Calculations on Mo on Ti's site in rutile TiO2 (P42/mnm) (charge 0, spin 1, about C2h symmetry, nucleus: Ti with 6 O at 1.93 to 2.00 Å, 3.59 Å from the atom with the most spin, mean of 2 alike) with HSE06 (remark: hardly checked against measurements for such a metal) yield an isotropic part of the ⁴⁷Ti hyperfine tensor of -1.90 MHz and an A<sub>dip</sub>(⁴⁷Ti) (A∥ = A<sub>iso</sub> + 2A_dip) of -0.30 MHz.